Calculations on Si_Hf with added H near the a-HfO2/a-InGaZnO4 interface (2.6 Å into the amorphous HfO2 from interface 1) with r2SCAN (remark: one site in one model; its depth differs with its charge; not checked against measurements) yield an E_b (positive if bound) vs. interstitial H 5.6 Å into amorphous HfO2, E_F at the conduction band minimum of amorphous InGaZnO4 of 0.77 eV.